When UAgSi (#194) is calculated with SCAN+rVV10, the formation energy from the elements is 0.0 eV atom⁻¹.

When YRu$_{2}$Cd$_{3}$ (#191) is calculated with SG4, the average volume per atom is 20 Å^3/atom.

When Ag$_{3}$P (#221) is calculated with optB88-vdW, the wavenumber of the lowest-lying optical phonon at the Brillouin zone centre (negative if imaginary) is -62.62 cm-1.

We ran GGA-PBEsol on Co$_{3}$Ni$_{2}$Cu (#156) and found that its formation energy from the elements is 0.0 eV atom⁻¹.

When Cd2Zn4S2TeSe3 (Cm) (+1% uniaxial strain along [001]) is calculated with HSE, the a-axis lattice constant is 21.45 Å, the cell length b is 4.112 Å, the cell parameter along the c axis is 7.217 Å, the crystal density is 5.079 g/cm3, the mean NN distance is 2.450 Å and the minimum distance from Se to its nearest neighbors is 2.457 Å.

When LiTlO (#186) is calculated with rVV10, the calculated minimum direct energy gap is 1.454 eV.

We ran mBEEF on C$_{16}$H$_{6}$Cl$_{2}$N$_{4}$ (#14) (at p = 4 GPa) and found that its m$_{e}$* is 1.82 m₀.

When NiFe3O6 (Cmmm) (-1.5% uniaxial strain along [001]) is calculated with GGA-PBEsol, the N(E) within ~0.2 eV of E$_{F}$ is 0.758 states/eV per atom, the spin polarisation in the vicinity of the Fermi level is -10.13 % and the largest local magnetic moment (spin contribution) is 2.029 μ_B.

We ran HSE on Ru$_{2}$CoNiAl$_{4}$ (#99) and found that its calculated band-gap energy is 0.0 eV.

When Be$_{3}$CdHg$_{3}$S$_{7}$ (#160) (uniaxially strained by +0.5% along [0001]) is calculated with r²SCAN, the a-axis lattice constant is 3.803 Å, the cell parameter along the c axis is 69.10 Å, the crystal density is 5.560 g/cm3, the mean NN distance is 2.267 Å, the minimum distance from Hg to its nearest neighbors is 2.460 Å and the first-shell Hg bond distance (max.) is 2.548 Å.

We ran MACE-MPA-0 (machine-learned potential) on Mn$_{3}$Cr$_{3}$Ge$_{2}$ (#155) and found that its compression modulus is 124 GPa.

When Al6GaP4As3 (R3m) (+0.8% biaxial strain in the (0001) plane) is calculated with GGA-PBEsol, the m$_{e}$* is 0.34 m₀.